Simulation summary

r2SCAN gives germanium incorporated on the silicon sublattice (Ge_{Si}) (next to 7 Hf, 1 Ni and 1 Si) in monoclinic Hf3NiSi3 (space group C2/m, monoclinic) (substitution level 1/18) a substitution energy of 0.39 eV.
r2SCAN+rVV10 predicts that Fe substituting for Ni in Zr3CoNiSi3 (space group Amm2) (1 in 6) has a substitution energy of 0.97 eV.
r2SCAN predicts that gallium incorporated on the tantalum sublattice (Ga_{Ta}) in double perovskite Sr2AlTaO6 (substitution level 1/4) has a substitution energy of 8.58 eV.
r2SCAN gives cadmium incorporated on the gold sublattice (Cd_{Au}) in tetragonal Lu2Au2In (space group P4/mbm, tetragonal) (substitution level 1/12) a substitution energy of 1.32 eV.
HSE06 gives sodium incorporated on the titanium sublattice (Na_{Ti}) (6-fold site) in ε-TiO (substitution level 1/18) (remark: doubtful: it includes the strain energy of another functional's geometry) a substitution energy of 2.25 eV.
vdW-DF3-opt2 gives niobium incorporated on the tungsten sublattice (Nb_{W}) (next to 1 Ge and 9 Si) in orthorhombic W3MoGeSi7 (space group Imm2, orthorhombic) (substitution level 1/9) (remark: doubtful: it includes the strain energy of another functional's geometry) a substitution energy of -0.52 eV.
PET-OMat-S (machine-learned potential) gives chromium incorporated on the tin sublattice (Cr_{Sn}) in Cu3Au-type Ni3Sn (substitution level 1/8) a substitution energy of 0.95 eV.
MACE-MPA-0 (machine-learned potential) gives sulfur incorporated on the nitrogen sublattice (S_{N}) in trigonal Hf3Zr3C4N2 (space group P-3m1, trigonal) (substitution level 1/6) a substitution energy of 1.06 eV.
r2SCAN predicts that Sb substituting for Se in Mg3ZnSe4 (space group P-43m) (1 in 16) has a substitution energy of 3.52 eV.
BEEF-vdW gives Cd substituting for Al in Pt2CuAl (space group P4/mmm) (1 in 8) a substitution energy of 1.79 eV.
r2SCAN+rVV10 predicts that nickel incorporated on the tungsten sublattice (Ni_{W}) in 2H-WSe2 (substitution level 1/18) (remark: doubtful: it includes the strain energy of another functional's geometry) has a substitution energy of 3.57 eV.
r2SCAN predicts that Pb substituting for Pt in Pt3Bi2Se2 (space group I213) (1 in 12) has a substitution energy of 1.46 eV.